Simulation summary

Task: estimate the HSE06 result for orthorhombic AgGaSSe (space group Pmm2, no. 25) (3 + 3 superlattice).
Answer: mass per unit volume 5.134 g/cm^3, average nearest-neighbor distance ⟨d<sub>NN</sub>⟩ 2.422 Å, unit-cell parameter a 3.844 Å, b lattice parameter 3.885 Å, lattice parameter c 18.75 Å and mean nearest-neighbour (NN) distance of selenium for a coordination number of 4 2.537 Å

Measurements on WB2 (P6/mmm) find a = 3.02, c = 3.05 Å (AlB2 type). Measurements on WB2 (hexagonal) find a density of 12.75 g/cm³.
Q: What does r²SCAN give for AlB2-type tungsten diboride?
A: The mass per unit volume is 13.00 g/cm^3, the average nearest-neighbor distance ⟨d<sub>NN</sub>⟩ is 1.961 Å, the unit-cell parameter a is 3.006 Å, the lattice parameter c is 3.354 Å and the mean nearest-neighbour (NN) distance of tungsten for a coordination number of 12 is 2.413 Å.